At the DFT-r2SCAN level, orthorhombic Nb3V2Ru (space group Cmmm) shows an average atomic basin volume of niobium from Bader analysis of 16.3 Å³, an average atomic basin volume of vanadium from Bader analysis of 12.8 Å³ and an average atomic basin volume of ruthenium from Bader analysis of 19.7 Å³.
According to DFT-r2SCAN, hexagonal La5Sn3S (space group P6_3/mcm) has a Sn 5p electron count per atom (filled states) of 3.0, a centre of gravity of the occupied Sn 5p states with respect to the Fermi energy of -1.50 eV, a S 3p electron count per atom (filled states) of 4.5 and a centre of gravity of the occupied S 3p states with respect to the Fermi energy of -4.33 eV.
At the r2SCAN+rVV10 level, triclinic AgIBr (space group P-1) shows an electron DOS effective mass of 1.2 mₑ, an effective density of states in the conduction band at room temperature of 3.4e+19 cm^-3, a CB1–CB2 separation of 2.23 eV, an effective hole mass of 0.74 mₑ, a valence band DOS mass of 2.0 mₑ and a N_v at room temperature of 6.8e+19 cm^-3.
At the DFT-r2SCAN level, monoclinic InWO4Cl (space group C2/m) shows an electron DOS effective mass of 3.4 mₑ, an effective density of states in the conduction band at room temperature of 1.6e+20 cm^-3, a CB1–CB2 separation of 0.37 eV, an effective hole mass of 5.8 mₑ, a valence band DOS mass of 6.5 mₑ and a N_v at room temperature of 4.2e+20 cm^-3.
At the DFT-r2SCAN level, tetragonal Sc4Co3Zn (space group P4/mmm) shows a net magnetization of 0.14 T and a spin polarization P at the Fermi energy of 14 %.
According to DFT-r2SCAN, LaPt2Al4 (space group Pnma) has a bulk elastic modulus of 116 GPa.
At the r2SCAN+rVV10 shifted to the HSE06 gap level, tetragonal RbCmSe4 (space group P4/nbm) shows an ordinary refractive index at 589 nm of 3.12 and a n_c(589 nm) of 2.37.
According to DFT-r2SCAN, orthorhombic Y2CoNi (space group Amm2) has a mean atoms-in-molecules (AIM) charge on Y of 1.48 e, a mean atoms-in-molecules (AIM) charge on Co of -1.42 e and a mean atoms-in-molecules (AIM) charge on Ni of -1.53 e.
According to DFT-r2SCAN, trigonal Sc3NiPt2 (space group P-3m1) has a DOS at the Fermi level (SOC included) of 0.60 per eV per atom and a SOC-corrected cohesive energy of 5.51 eV/atom.
According to r2SCAN shifted to the HSE06 gap, K8(H6TeO6)(P8O24)·2H2O (space group P-1) has a direct absorption edge (α = 1 μm⁻¹) of 6.21 eV, a computed excess of the optical onset over the energy gap of 0.19 eV, a direct absorption edge (α = 10 μm⁻¹) of 7.27 eV, an absorption coefficient at 589 nm from direct transitions of 0.00 per μm and a theoretical maximum power conversion efficiency of a 0.5 μm thick solar cell from direct absorption of 0.0 %.
According to DFT-r2SCAN, cubic Y6HfS8 (space group Fm-3m) has a bare intraband plasma frequency ħω_p of 4.20 eV, an energy of the lowest plasmon mode of 2.62 eV, an above-plasmon transparency window width of 0.00 eV, a −ε_1/ε_2 at 633 nm of 1.5, a solar-weighted absorptance of an optically thick sample of 36 % and a VLT (10 nm film) of 78 %.
According to DFT-r2SCAN, tetragonal ScRhSn4 (space group I4/mcm) has a zz component of the Sc electric-field-gradient tensor in its principal axis system of -2.42 ×10²¹ V/m², a Sc-site field-gradient asymmetry parameter of 0.00, a magnitude of the Sc quadrupole coupling constant of 12.9 MHz, a highest zero-field quadrupole resonance frequency of the Sc nuclei of 2.75 MHz, a zz component of the Sn electric-field-gradient tensor in its principal axis system of 13.8 ×10²¹ V/m² and a Sn-site field-gradient asymmetry parameter of 0.03.
At the r2SCAN+U level, rhombohedral CoMn2TiO6 (space group R3) shows a G-modulus of 74.1 GPa, a Young modulus of 196 GPa, a Poisson ratio (ν) of 0.32, a crystallographic density D_x of 5.03 g/cm3, a bulk modulus of elasticity of 185 GPa and a universal anisotropic index of 0.30.
According to DFT-HSE06, rhombohedral Tl4Bi3MnS8 (space group R-3m) has a computed bandgap energy of 0.00 eV.
At the DFT-r2SCAN level, monoclinic Na4MnN3 (space group C2/c) shows a mean atoms-in-molecules (AIM) charge on Na of 0.84 e, a mean atoms-in-molecules (AIM) charge on Mn of 1.07 e and a mean atoms-in-molecules (AIM) charge on N of -1.47 e.
At the DFT-r2SCAN level, orthorhombic LiCaN (space group Pnma) shows an electron effective mass of 0.33 mₑ.
According to DFT-r2SCAN, hexagonal Sr3ZnAl3Ge2 (space group P-62m) has a G-modulus of 30.6 GPa, a Young modulus of 76.6 GPa, a Poisson ratio (ν) of 0.25, a crystallographic density D_x of 4.32 g/cm3, a bulk modulus of elasticity of 51.0 GPa and a universal anisotropic index of 1.0.
According to DFT-r2SCAN, orthorhombic Sc2InSe4 (space group Cmcm) has a Drude plasma energy ħΩ_p of 1.56 eV, a v_F,rms of 2.73 ×10⁵ m/s, an interconnect figure of merit ρλ of 61.1 ×10⁻¹⁶ Ω m², a minimum plasma energy ħω_p of 0.75 eV, a Drude plasma energy (maximum over directions) of 2.22 eV and a product of resistivity and electron mean free path along the most favourable axis of 30.7 ×10⁻¹⁶ Ω m².
According to DFT-HSE06, tetragonal Rb2CdCrCl6 (space group I4/mmm) has a largest unsigned sphere-projected magnetic moment among chromium sites of 3.44 μ_B.
According to r2SCAN+rVV10 shifted to the HSE06 gap, orthorhombic RbNaCu2I4 (space group I222) has a direct absorption edge (α = 1 μm⁻¹) of 4.09 eV, a computed excess of the optical onset over the energy gap of 0.45 eV, a direct absorption edge (α = 10 μm⁻¹) of 4.14 eV, an absorption coefficient at 589 nm from direct transitions of 0.00 per μm and a theoretical maximum power conversion efficiency of a 0.5 μm thick solar cell from direct absorption of 0.0 %.
According to DFT-r2SCAN, triclinic WNi6Pt2 (space group P-1) has a zz component of the W electric-field-gradient tensor in its principal axis system of -7.01 ×10²¹ V/m² and a W-site field-gradient asymmetry parameter of 0.62.
According to r2SCAN+U, NaMnMoF6 (space group P-31c) has a mean atoms-in-molecules (AIM) charge on Na of 0.92 e, a mean atoms-in-molecules (AIM) charge on Mn of 1.65 e, a mean atoms-in-molecules (AIM) charge on Mo of 2.16 e and a mean atoms-in-molecules (AIM) charge on F of -0.79 e.
According to DFT-r2SCAN, monoclinic Nd2HgO4 (space group C2/m) has an average atomic basin volume of neodymium from Bader analysis of 16.7 Å³, an average atomic basin volume of mercury from Bader analysis of 24.5 Å³ and an average atomic basin volume of oxygen from Bader analysis of 14.8 Å³.
According to r2SCAN+rVV10, monoclinic BaAcAlS4 (space group P2_1/m) has a volume per atom of 26.5 A^3/atom.
At the DFT-r2SCAN level, Ba2Ca(BO3)2 (space group R-3m) shows a zz component of the O electric-field-gradient tensor in its principal axis system of -5.40 ×10²¹ V/m², an O-site field-gradient asymmetry parameter of 0.72, a magnitude of the O quadrupole coupling constant of 3.34 MHz and a highest zero-field quadrupole resonance frequency of the O nuclei of 0.927 MHz.
According to DFT-r2SCAN, MgPd5In4 (space group P4/mmm) has a bare intraband plasma frequency ħω_p of 7.33 eV, a minimum unscreened plasma energy over polarizations of 6.63 eV, an energy of the lowest plasmon mode of 11.61 eV, a −ε_1/ε_2 at 633 nm of 1.2, a solar-weighted absorptance of an optically thick sample of 28 % and a VLT (10 nm film) of 52 %.
At the DFT-r2SCAN level, tetragonal Sc4PdZn (space group P4/mmm) shows a volume per atom of 20.5 A^3/atom.
At the DFT-r2SCAN level, tetragonal LaAu4Sn6 (space group I-42m) shows a DOS at the Fermi level (SOC included) of 0.42 per eV per atom.
According to DFT-r2SCAN, orthorhombic Ti2NbV2B6 (space group Cmmm) has a magnitude of the Nb quadrupole coupling constant of 31.3 MHz, a highest zero-field quadrupole resonance frequency of the Nb nuclei of 5.22 MHz, a zz component of the V electric-field-gradient tensor in its principal axis system of 1.67 ×10²¹ V/m², a V-site field-gradient asymmetry parameter of 0.43, a magnitude of the V quadrupole coupling constant of 2.10 MHz and a highest zero-field quadrupole resonance frequency of the V nuclei of 0.442 MHz.
According to DFT-r2SCAN, Cm2O3 (space group P-3m1) has a computed band-gap energy (incl. SOC) of 2.63 eV.
According to r2SCAN+rVV10, monoclinic Pb2CuCl6 (space group P2_1/c) has an electron effective mass of 16.00 mₑ.
According to DFT-r2SCAN, tetragonal Au6GaBi (space group P4/mmm) has an interband part of Im ε(ω) at a photon energy of 0.5 eV of 67, an interband part of Im ε(ω) at a photon energy of 0.75 eV of 75, an interband part of Im ε(ω) at a photon energy of 1 eV of 68, an interband part of Im ε(ω) at a photon energy of 1.25 eV of 39, an interband part of Im ε(ω) at a photon energy of 1.5 eV of 33 and an interband part of Im ε(ω) at a photon energy of 2 eV of 20.